Calculated properties

Within DFT-r2SCAN, an O atom (bonded to 1 In, 1 Ga and 1 Zn; 3.71 Å from the defect) at an O vacancy holding one H (charge -1; as H on metal; the missing O was bonded to 2 In, 1 Ga and 1 Zn; nearest metals In at 1.9 Å, Ga at 1.9 Å, Zn at 2.0 Å, In at 2.7 Å and Ga at 3.6 Å) in amorphous InGaZnO4 (cooled at 270 K/ps) (remark: not checked against measurements; a learned potential made the glass; it may ionize in a larger cell; metals trap two of the electrons, and in HSE06 such forms are almost never as stable as charge +1; without the cell's charged background, about 0.2 eV higher per unit of positive charge; with the core hole its sign may differ) is found to have an initial-state oxygen 1s core-electron binding energy minus its mean value in the film without defects of 0.35 eV and an initial-state ΔBE(O 1s) vs. the same atom without the defect of 0.08 eV.

Within DFT-r2SCAN, carbon at the coincidence-lattice interface of rhodium (111) with the tantalum-terminated (0001) face of WC-type TaN (most stable interstitial site, 1.00 nm² per solute atom, 16:13 coincidence of surface unit cells, 13.9° in-plane rotation, strain in TaN of 1.5% and 1.5%) (remark: not checked against measurements; an idealized interface, with no sites tried inside the TaN) is found to have a segregation energy from interstitial solution in bulk rhodium (negative when the solute is bound) of -0.78 eV.

Within harmonic transition-state theory on RPBE//rev-vdW-DF2, the reaction Ru(C6H6)(chd)* → Ru(cyclo[CCHCHCHCHCH])(chd)* + H* on Ru(0001) precovered with 5.0 O per nm² (1.59 nm² cell, chd: 1,3-cyclohexadiene) (remark: any barrier to entering the layer is left out; may be too fast, as any rise to the separated fragments isn't counted) is found to have a log10 of the unblocked reaction probability per gas-surface encounter at 300 °C (no blocking by the layer) of -12.1.

adsorbed ZrBr4 on hydroxylated alpha-Al2O3(0001), 15.3 bridging OH/nm² (adsorbed without dissociation, 0.73/nm²) was studied in RPBE-D3//r²SCAN+rVV10 (remark: not checked against measurements), where its adsorption energy (negative if bound) equals -2.43 eV.

The recoil ejection of O from the surface of α-cristobalite SiO2(101) with 4.9 single silanols per nm² (O atom 1.50 Å below the topmost atom, with 2 O-Si bonds to the surface, recoil along the outward surface normal, 1.63 nm² cell, 0 K) was studied in DFT-r2SCAN, where its mean length of its O-Si bonds to the surface (before the kick) equals 1.62 Å, its pre-recoil Bader charge QB of the O that receives the kick equals -1.61 e and its mean Bader charge on the bonded Si neighbors before the kick equals 3.24 e.

Within r²SCAN+rVV10, a surface Mo atom (bonded to 10 Mo, and to Cl and Ta of the adsorbate; level with the adsorbate-free surface's top heavy atom; one of 2 alike) beside intact adsorbed TaCl5 on clean Mo(110) surface (surface concentration Γ = 0.89 nm⁻²) (remark: at best metastable, as a reacted form is lower) is found to have a shortest Mo-Mo bond distance of 2.62 Å, a maximum Mo–Mo bond length of 3.20 Å, a surface–adsorbate Mo–Cl bond length of 2.56 Å and a surface–adsorbate Mo–Ta bond length of 2.68 Å.

Within RPA+rSE@PBEsol//r²SCAN+rVV10, aniline adsorbed on Si(100)-(2×1), with one Cl on each dimer atom (adsorbed without dissociation, 0.85/nm²) (remark: not checked against measurements) is found to have an adsorption energy (negative if bound) of -0.37 eV.